Hf3Ta3ZrV2 (space group R3) by r²SCAN => cell volume per atom 19 Å3/atom
MgAg5 (space group Amm2) by GGA-PBEsol => cell volume per atom 17 Å3/atom